At the DFT (r2SCAN) level, a nearest-neighbor Si<sub>Hf</sub>–Al<sub>Hf</sub> pair in ferroelectric orthorhombic hafnium oxide (C1-symmetric defect with net charge -1) shows a ⟨d(Si–O)⟩ over 4 O neighbors of the defect Si of 1.661 Å and a net integrated spin magnetization of 0 Bohr magnetons. According to DFT (r2SCAN), a nearest-neighbor Ti<sub>Ga</sub>–Si<sub>Ga</sub> pair in monoclinic gallium oxide (+1 charge state, Ga sites with CN = 4 and CN = 6, Cs symmetry) has a ⟨d(Si–O)⟩ over 4 O neighbors of the defect Si of 1.650 Å and a net integrated spin magnetization of 1 Bohr magnetons. At the HSE06 at r²SCAN's lattice level, a nearest-neighbor Y<sub>Zr</sub>–Si<sub>Zr</sub> pair in monoclinic zirconia (C1-symmetric defect with net charge -1) shows a ⟨d(Si–O)⟩ over 4 O neighbors of the defect Si of 1.651 Å. At the RPBE at r²SCAN's lattice level, a nearest-neighbor Si<sub>Y</sub>–Si<sub>Y</sub> pair in cubic yttrium oxide (No. 206) (C1-symmetric defect with net charge +2) shows a d<sub>avg</sub>(Si–O) for the second of two defect Si atoms (4 O neighbors) of 1.695 Å and an average distance between one of the two defect Si atoms and 4 neighboring O atoms of 1.694 Å. According to DFT (r2SCAN), a nearest-neighbor Si<sub>Al</sub>–Mg<sub>Al</sub> pair in theta-alumina (C1-symmetric defect with net charge 0) has a ⟨d(Si–O)⟩ over 4 O neighbors of the defect Si of 1.644 Å and a net integrated spin magnetization of 0 Bohr magnetons.